Simulation summary

- PdCeP (space group P6₃/mmc, #194): HSE06 magnetic moment 0.34 μB/atom
- SnNiIn (space group F4̄3m, #216), Sn_In (q = 0), supercell of 24 atoms: PBEsol density of states within about 0.4 eV of the Fermi level 0.379 states/eV per atom
- HfCu₂Br₆ (space group R3̄, #148), V_Hf (q = 0), supercell of 36 atoms: DD-r2SCANH calculated widest gap near the Fermi level 1.597 eV, net spin moment of the cell 4 μB, largest spin moment on one atom 0.394 μB
- Al₂Cu₃Ti₅ (space group P3m1, #156), Al_Cu (q = 0) (site 3 of 3), 40-atom simulation cell, with respect to the elemental phases: PBEsol formation energy -0.17 eV